compound  space group  system  theory  remark  result
Ag2In2GaSn3  C222  +2% biaxial strain in the (100) plane, other dimensions held  GGA-PBEsol  doubtful  DOS within ~0.2 eV of E$_{F}$ 0.367 states/eV per atom
SnTiSSe$_{3}$  Pm, No. 6  -  HSE  -  DOS within ~0.2 eV of E$_{F}$ 0.100 states/eV per atom
Ta2NbW2V4  C2/m  -  MS0  -  DOS within ~0.2 eV of E$_{F}$ 1.298 states/eV per atom
MgCu4Sn-type MgYNi$_{4}$  -  +2% [110] uniaxial strain  MN12-L  -  DOS within ~0.2 eV of E$_{F}$ 0.623 states/eV per atom
Mg$_{2}$NiAg  Fm-3m, No. 225  -  AM05  -  DOS within ~0.2 eV of E$_{F}$ 0.434 states/eV per atom; mean Fermi speed 7.871 10⁵ m/s
TiRuRhTl  F-43m, No. 216  in the unit cell of TiRuRhAl  MS1  -  DOS within ~0.2 eV of E$_{F}$ 0.149 states/eV per atom
Ba$_{6}$MgAu  I4/mmm, No. 139  -  r2SCAN+SOC  -  DOS within ~0.2 eV of E$_{F}$ 1.132 states/eV per atom
CaLaAuGa  F-43m, No. 216  -  HSEsol  -  DOS within ~0.2 eV of E$_{F}$ 0.481 states/eV per atom; mean Fermi speed 6.383 10⁵ m/s
Sc$_{4}$InGaN$_{2}$  P-6m2, No. 187  -  HSE  -  DOS within ~0.2 eV of E$_{F}$ 0.411 states/eV per atom
ScHfAu$_{4}$  C2/m, No. 12  [001], [010] shear strain component = +4.5%  GGA-PBEsol  -  DOS within ~0.2 eV of E$_{F}$ 0.221 states/eV per atom; strain energy per atom 13.06 meV per atom; shearing stress (τ) 5.150 GPa
tetragonal CrB  I41/amd  at 10 GPa  HSE  -  DOS within ~0.2 eV of E$_{F}$ 0.307 states/eV per atom
Pb$_{4}$HgTe$_{5}$  I4/mmm, No. 139  +2% (001) biaxial strain  r2SCAN+rVV10  doubtful: the average over energy may be far from the value at the Fermi level itself, and can even change the other way  DOS within ~0.2 eV of E$_{F}$ 0.167 states/eV per atom